DFT results

According to r2SCAN+rVV10 on rev-vdW-DF2 geometries, an ordered monolayer of the silanetriol C11H24O3Si (O-H* + R-Si(OH)3 → O-Si(OH)2R* + H2O, R = undec-10-enyl) on α-quartz SiO₂(0001) slab with a geminal hydroxyl coverage of 9.7 OH/nm² (3.25 molecules/nm², 2 per cell) (remark: this kind of calculation missed its lab check; such changes were mostly too negative; the silanes aren't cross-linked; includes a rearrangement of the surface) has a surface-dipole contribution to the work function change on coating (vacuum-level step, no band bending) of -0.54 eV. According to harmonic transition-state theory on optB88-vdW//rev-vdW-DF2, the reaction Al(Me-amd)(C2H5)* → Al(Me-amd)* + C2H5* on Al-terminated RuAl(100) (Me-amd: N,N'-dimethylacetamidinate) (remark: the same calculation in rev-vdW-DF2 missed its lab check on barriers) has a log10 k_fwd (s⁻¹) at 200 °C of 0.1, a log10 k_fwd (s⁻¹) at 300 °C of 2.4, a log10 k_fwd (s⁻¹) at 400 °C of 4.1 and a 300 °C reverse rate constant per site at unit coverages, log10(k/s⁻¹) of 4.5. At the r2SCAN+rVV10 level, HfCl4 adsorbed on a full inhibitor layer of acetic acid (bound by AcOH → C2H3O2* + ½ H2; 7.4 per nm²), less one molecule per cell, on clean W(110) (1.48 nm² supercell) (remark: not checked against measurements; a better pose may have been missed) shows an energy change on adsorption of the intact molecule (negative if bound) of -0.37 eV. At the rev-vdW-DF2 level, the SiI₂CH₃/Mo(110) adsorption system shows a Bader charge on the adsorbate (net) of -0.53 e, a Δφ on adsorption at 1.12 nm² per adsorbate of -0.61 eV and a harmonic ν_max of the adsorbate of 2985 cm^-1.